At the r²SCAN level, (111) cleavage through a layer of substitutional Sb on Al sites in Al (Fm-3m) (3.63 Sb per nm² or 1 per 4 primitive cells of the plane, neutral cell, cut between atomic planes 2.30 Å apart) shows an unrelaxed W_sep at large separation of 1.371 J/m². According to r²SCAN, mode I cleavage on (01-12) in Be (P6_3/mmc) (cut between atomic planes 0.44 Å apart) has an energy per unit area to pull the two half-crystals rigidly apart by 0.15 Å of 0.166 J/m², an energy per unit area to pull the two half-crystals rigidly apart by 0.3 Å of 0.573 J/m², an energy per unit area to pull the two half-crystals rigidly apart by 0.45 Å of 1.114 J/m², an energy per unit area to pull the two half-crystals rigidly apart by 0.6 Å of 1.709 J/m², an energy per unit area to pull the two half-crystals rigidly apart by 0.8 Å of 2.495 J/m² and an energy per unit area to pull the two half-crystals rigidly apart by 1.05 Å of 3.295 J/m². At the r²SCAN level, (111) cleavage through a layer of substitutional Ca on Cu sites in Cu (Fm-3m) (4.52 Ca per nm² or 1 per 4 primitive cells of the plane, neutral cell, cut between atomic planes 2.06 Å apart) shows an energy per unit area to pull the two half-crystals rigidly apart by 2.2 Å of 2.286 J/m² and an unrelaxed W_sep at large separation of 2.524 J/m². According to GGA-PBEsol, (0001) cleavage through a layer of substitutional Fe on Co sites in Co (P6_3/mmc) (4.78 Fe per nm² or 1 per 4 primitive cells of the plane, neutral cell, cut between atomic planes 1.98 Å apart) has an energy per unit area to pull the two half-crystals rigidly apart by 0.25 Å of 0.400 J/m², an energy per unit area to pull the two half-crystals rigidly apart by 0.45 Å of 1.048 J/m², an energy per unit area to pull the two half-crystals rigidly apart by 0.55 Å of 1.406 J/m², an energy per unit area to pull the two half-crystals rigidly apart by 0.65 Å of 1.765 J/m², an energy per unit area to pull the two half-crystals rigidly apart by 0.9 Å of 2.597 J/m² and an energy per unit area to pull the two half-crystals rigidly apart by 1.4 Å of 3.816 J/m². At the r²SCAN level, cleavage through a sheet of interstitial F in the (0001) plane of Ru (P63/mmc) (3.95 F per nm² or 1 per 4 primitive cells of the plane, neutral cell, cut between atomic planes 2.13 Å apart) shows an energy per unit area to pull the two half-crystals rigidly apart by 0.25 Å of 0.338 J/m², an energy per unit area to pull the two half-crystals rigidly apart by 0.45 Å of 0.855 J/m², an energy per unit area to pull the two half-crystals rigidly apart by 0.65 Å of 1.351 J/m², an energy per unit area to pull the two half-crystals rigidly apart by 0.9 Å of 1.886 J/m², an energy per unit area to pull the two half-crystals rigidly apart by 1.4 Å of 2.661 J/m² and an energy per unit area to pull the two half-crystals rigidly apart by 2.2 Å of 3.237 J/m². According to r²SCAN, cleavage along a (111) plane decorated with H interstitials in Si (Fd-3m) (1.95 H per nm² or 1 per 4 primitive cells of the plane, neutral cell, cut between atomic planes 2.36 Å apart) (remark: may be of another magnetic state) has an energy per unit area to pull the two half-crystals rigidly apart by 0.25 Å of 0.212 J/m², an energy per unit area to pull the two half-crystals rigidly apart by 0.45 Å of 0.533 J/m², an energy per unit area to pull the two half-crystals rigidly apart by 0.55 Å of 0.706 J/m², an energy per unit area to pull the two half-crystals rigidly apart by 0.65 Å of 0.879 J/m², an energy per unit area to pull the two half-crystals rigidly apart by 0.9 Å of 1.293 J/m² and an energy per unit area to pull the two half-crystals rigidly apart by 1.4 Å of 1.961 J/m². According to r²SCAN, cleavage along a (10-10) plane decorated with He interstitials in AlN (P6_3mc) (wurtzite structure, 1.62 He per nm² or 1 per 4 primitive cells of the plane, neutral cell, cut between atomic planes 1.79 Å apart, with Al and N outermost on both sides) has an unrelaxed W_sep at large separation of 5.803 J/m².